CaMg₂As₂ (space group P3̄m1), at 3 GPa; PET-OMat-S (machine-learned potential); average lattice thermal conductivity at room temperature 7.013 W m-1 K-1; κ_L perpendicular to c at room temperature 7.204 W m-1 K-1; c-axis component of the lattice thermal conductivity tensor at room temperature 6.633 W m-1 K-1; directionally averaged lattice thermal conductivity at room temperature without isotope scattering 7.096 W m-1 K-1
zinc-blende InP (space group F-43m); PBEsol; average lattice thermal conductivity at room temperature 64.08 W m-1 K-1; directionally averaged lattice thermal conductivity at room temperature without isotope scattering 64.76 W m-1 K-1 [lab value: thermal conductivity 0.7 W/(cm K), or 70 W/(m K) (zincblende, 300 K)]
diamond cubic elemental silicon (space group Fd3̄m); PBEsol; average lattice thermal conductivity at room temperature 127.9 W m-1 K-1; directionally averaged lattice thermal conductivity at room temperature without isotope scattering 134.2 W m-1 K-1 [lab value: thermal conductivity 149 W/(m K) (diamond, 298 K)]
strontiofluorite (strontium difluoride), at 5 GPa; PET-OMAD-S (machine-learned potential); average lattice thermal conductivity at room temperature 14.09 W m-1 K-1; directionally averaged lattice thermal conductivity at room temperature without isotope scattering 14.12 W m-1 K-1 [lab value: SrF2 (cubic, Fm-3m) at ambient pressure: thermal conductivity 8.3 W/(m K) (single crystal, 300 K)]